Calculated properties

## bare monoclinic ZrO2(-111), Sn atom (bonded to 4 N, and to 2 O of the surface) of intact adsorbed Sn(NMe2)4, coverage 0.75 per nm²
r2SCAN ΔSCF on r2SCAN+rVV10 geometries results
remark: not checked against measurements
core-level shift ΔE_B of Sn 3d5/2 referenced to Sn bonded to 4 N in isolated TDMASn molecules: -0.56 eV
initial-state part of the Sn 3d5/2 shift (relative to Sn bonded to 4 N in gaseous Sn(NMe2)4): 0.50 eV
final-state (screening) part of the Sn 3d5/2 shift (relative to Sn bonded to 4 N in gaseous Sn(NMe2)4): -1.06 eV

## fluorinated (1̄11) face of monoclinic-phase HfO₂ carrying 18.3 fluorine atoms per square nanometer, Sn atom (bonded to 4 N) of intact adsorbed Sn(NMe2)4, at a coverage of 0.76/nm²
r2SCAN ΔSCF on r2SCAN+rVV10 geometries results
remark: not checked against measurements; the surface is metastable, as it has a lower form; a bond of the surface opens
core-level shift ΔE_B of Sn 3d5/2 referenced to Sn bonded to 4 N in isolated TDMASn molecules: 2.66 eV
initial-state part of the Sn 3d5/2 shift (relative to Sn bonded to 4 N in gaseous Sn(NMe2)4): 3.55 eV
final-state (screening) part of the Sn 3d5/2 shift (relative to Sn bonded to 4 N in gaseous Sn(NMe2)4): -0.89 eV